PET-OMat-S (machine-learned potential) gives Sc4GaN5 (space group I4/m) a lowest optical-branch frequency at the BZ center (negative for an imaginary mode) of 61.03 1/cm.
PET-OMat-S (machine-learned potential) gives TaV2SiC4 (space group P3m1) (+1% biaxial strain parallel to (10-10)) a lowest optical-branch frequency at the BZ center (negative for an imaginary mode) of 63.05 1/cm.
MACE-MPA-0 (machine-learned potential) gives NbRuRhCu (space group Pmmm) (cell parameters taken from NbRuNiCu) a lowest optical-branch frequency at the BZ center (negative for an imaginary mode) of 155.4 1/cm.
In the lab, unstrained MoO3 (Pnma) shows an electronic permittivity of 5.31 and a refractive index of 2.3. r2SCAN predicts that molybdenum(VI) oxide (space group P6_3) (-2.4% biaxial strain parallel to (10-10)) has a lowest optical-branch frequency at the BZ center (negative for an imaginary mode) of 161.5 1/cm, a relative permittivity εr (electronic contribution, averaged over directions) of 5.929 and a mean long-wavelength refractive index of 2.435.
HSE06 gives Ti2Cd (space group I4/mmm) (cell parameters taken from Ti2Zn) a lowest optical-branch frequency at the BZ center (negative for an imaginary mode) of 192.3 1/cm.
PET-OMat-S+D3(BJ) (machine-learned potential) predicts that Ag2GaAlSe4 (space group I-4) has a lowest optical-branch frequency at the BZ center (negative for an imaginary mode) of 14.52 1/cm, a mean κ_lat (T = 300 K) of 0.712 W/(m·K), a lattice thermal conductivity perpendicular to the c axis at room temperature of 0.734 W/(m·K), a phonon thermal conductivity along the c-axis at room temperature of 0.668 W/(m·K) and a Tr(κL)/3 at room temperature with zero isotopic mass variance of 0.714 W/(m·K).
SevenNet-l3i5 (machine-learned potential) gives LiScPtSi (space group F-43m) a lowest optical-branch frequency at the BZ center (negative for an imaginary mode) of 140.2 1/cm.
SevenNet-0+D3(BJ) (machine-learned potential) predicts that In2BiSbS2 (space group Cm) (-2% uniaxial strain along [010]) has a lowest optical-branch frequency at the BZ center (negative for an imaginary mode) of 17.49 1/cm.